CsCl-type LaTl(110) slab in Pm-3m, 13.9 Å thick film by DFT-PBEsol => E_vac − EF 3.19 eV
CaY2As2(100) slab in P4/mbm, 11.6 Å thick film by DFT-r2SCAN => E_vac − EF 3.56 eV
PdGa3 in Cmcm, (100) surface, 5.1 Å film by optB88-vdW => E_vac − EF 4.35 eV
IrPdSi2(010) slab in Pmc2_1, 18.2 Å thick film by MVS => E_vac − EF 4.31 eV
Hf3SSe2Te3, neutral Se-on-S antisite in a sheet, 36-atom supercell by DFT-PBEsol => E_vac − EF 4.81 eV
gold(100) slab in C2/m, 8.9 Å thick film by HISS+SOC => E_vac − EF 5.19 eV; vs lab value: Au (fcc, Fm-3m): work function 5.22 eV (single crystal, (100) face)
Au7Ag5(010) slab in C2/m, 13.0 Å thick film by DFT-r2SCAN => E_vac − EF 4.69 eV
Pd8GaTe2(001) slab in P-1, 12.7 Å thick film by DFT-r2SCAN (remark: doubtful: the cells may differ in a second way, such as a distortion that only some of them made, so their differences needn't come from the stated change) => E_vac − EF 4.70 eV